Task: estimate the HSE06+D3(BJ) result for In2Si2Te3S3 (No. 8).
Answer: B0 37 GPa

Q: What does DFT-PBEsol give for YNiGa2 (R-3m)?
A: The B0 is 100 GPa.

Task: estimate the DFT-PBEsol result for Sr2PtAl (R3m).
Answer: B0 26 GPa

Q: What does PET-OMAD-S (machine-learned potential) give for MoNbN (No. 31)?
A: The B0 is 260 GPa.

Task: estimate the DFT-PBEsol result for CoRhP (No. 216).
Answer: B0 248 GPa

Task: estimate the PET-OMat-S (machine-learned potential) result for Au5Fe (No. 65).
Answer: B0 133 GPa

Task: estimate the DFT-PBEsol result for ZnAgSc4 (No. 123).
Answer: B0 71 GPa

Task: estimate the PET-OMAD-S (machine-learned potential) result for Zn8SeTe7 (No. 156).
Answer: B0 50 GPa

Task: estimate the DFT-PBEsol result for Bi2PbSrCs2 (No. 115).
Answer: B0 16 GPa

Task: estimate the MACE-MPA-0 (machine-learned potential) result for MnIrRhSn (Pmmm) (remark: not the ground state).
Answer: B0 195 GPa

Q: What does MACE-MPA-0 (machine-learned potential) give for Sn2Ge2SSe3 (No. 160)?
A: The B0 is 20 GPa.

Task: estimate the DFT-PBEsol result for AuLa2Si (No. 47).
Answer: B0 70 GPa

Task: estimate the DFT-PBEsol result for AgSrO2 (No. 123).
Answer: B0 106 GPa

Q: What does EAM (force field) give for Ag4CoFePd6 (No. 139) (remark: not the ground state)?
A: The B0 is 152 GPa.

Task: estimate the PET-OMAD-S (machine-learned potential) result for Hg3La2Mg (No. 123).
Answer: B0 52 GPa

Task: estimate the PET-MAD-S 1.6 (machine-learned potential) result for MgSnN2 (I-42d).
Answer: B0 131 GPa

Q: What does MACE-MPA-0 (machine-learned potential) give for Ir4SrBaGe4 (No. 65)?
A: The B0 is 77 GPa.

Task: estimate the MACE-MPA-0 (machine-learned potential) result for MoRh2 (Cmcm).
Answer: B0 286 GPa

Q: What does DFT-PBEsol give for Cs5HBrF3 (Cm)?
A: The B0 is 13 GPa.

Q: What does DFT-HSE06 give for CdSrSi (No. 194)?
A: The B0 is 46 GPa.

Q: What does SevenNet-0 (machine-learned potential) give for Rh2Hf2AsP (No. 115)?
A: The B0 is 155 GPa.

Q: What does PET-OMat-S (machine-learned potential) give for Ru3CrTa4N4 (No. 107)?
A: The B0 is 274 GPa.

Q: What does HSEsol give for Ta3TiSi2 (No. 42)?
A: The B0 is 222 GPa.

Task: estimate the MACE-MPA-0 (machine-learned potential) result for NaHgSbTe4 (I-4) (remark: doubtful: it relaxed to a cell whose proportions differ from the given one's by over 8%).
Answer: B0 10 GPa

Task: estimate the PET-MAD-S 1.6 (machine-learned potential) result for Au2La2Mg2Si3Ge (No. 5).
Answer: B0 82 GPa

Task: estimate the MACE-MPA-0 (machine-learned potential) result for NiIrY2B2N2 (No. 115).
Answer: B0 189 GPa

Q: What does DFT-PBEsol give for AlHf2N MAX phase?
A: The B0 is 164 GPa.

Task: estimate the DFT-PBEsol result for Li2Ba2SbBi (No. 187).
Answer: B0 32 GPa

Task: estimate the MACE-MPA-0 (machine-learned potential) result for Y3NiAg2 (P4/mmm).
Answer: B0 67 GPa

Task: estimate the DFT-PBEsol result for Al2CuV (No. 123).
Answer: B0 145 GPa

Q: What does DFT-PBEsol give for In2Ag2SeSTe2 (No. 5)?
A: The B0 is 47 GPa.

Q: What does MACE-MPA-0 (machine-learned potential) give for GaPd3Ba2 (No. 25)?
A: The B0 is 46 GPa.